First-principles data

Calculations on the (112) surface of Mn2Co2Ni2SnGe (P-4m2) with RPBE (remark: on (112), C next to Co, Mn and Ni, O to Co, Mn and Sn) yield a dissociative adsorption barrier of gas-phase CO (RPBE) of 1.03 eV, a DFT-RPBE CO dissociation barrier relative to the adsorbed molecule of 2.68 eV and a CO dissociation TS energy (RPBE) of 1.03 eV.
Calculations on I2 Sn1 (P-3m1) with r2SCAN+rVV10 yield a bulk elastic modulus of 15 GPa.
Calculations on a neutral vacant O site in Mo1 O12 Rb2 Ta2 Te1 (C2) with HSE06 hybrid DFT yield a net magnetic moment of the vacancy supercell relative to the pristine supercell of 0.00 Bohr magnetons.
Calculations on Ir1 Sn1 V6 (Pm-3) with r2SCAN meta-GGA yield a crystallographic density D<sub>x</sub> of 9.02 g/cm³, an energy relative to competing phases of 68 meV/atom, an atomization energy per atom of 5.09 eV/atom and a DOS at E<sub>F</sub> of 0.90 per eV per atom.
With HSE06 hybrid DFT, we obtain for Ca1 N6 (Fddd) a calculated band gap E<sub>g</sub> of 4.8 eV.
Calculations on Ba2 Mg1 O6 Te1 (R-3m) with r2SCAN meta-GGA yield a volume per atom of 14 Å^3/atom.
With HSE06 hybrid DFT, we obtain for Ba2 Hf1 O6 Sn1 (Fm-3m) a calculated direct gap E<sub>g</sub>^dir of 5.91 eV, a crystallographic density D<sub>x</sub> of 7.78 g/cm³ and an energy relative to competing phases of -8 meV/atom.
With r2SCAN meta-GGA, we obtain for C5 Ru2 Ti6 (R-3m) a rigidity modulus of 133 GPa and an elastic modulus (E) of 337 GPa.
With r2SCAN meta-GGA, we obtain for a CuAl2-type Zr<sub>2</sub>Ni(111) slab (no spin) a surface energy of 2.0 J/m².
With r2SCAN meta-GGA, we obtain for Ca7 O8 Pb1 (Fm-3m) a formation energy of -2.9 eV/atom.
With HSE06 hybrid DFT, we obtain for ordered Rb<sub>0.5</sub>K<sub>0.5</sub>TaTeO<sub>6</sub> (Imm2) a calculated band gap E<sub>g</sub> of 4.2 eV.
With r2SCAN meta-GGA, we obtain for ordered Ta<sub>1.5</sub>Nb<sub>0.5</sub>Ni (Fmm2) a magnetic moment per atom of 0.0 Bohr magnetons per atom.
Calculations on Re3Al2Si4 (C2/m) with GGA-PBEsol yield a formation energy of -0.4 eV/atom.
With r2SCAN meta-GGA, we obtain for Se4 Ta3 (P6<sub>3</sub>/m) a volume per atom of 22 Å^3/atom.
With r2SCAN meta-GGA, we obtain for a Ba2 Si2 Te1(111) slab (Fd-3m) (remark: perhaps lowered by a distortion) a surface energy of 0.4 J/m².
Calculations on a Mg1 Pt1(201) slab (P4/mmm) with r2SCAN meta-GGA yield a workfunction of 4.0 eV.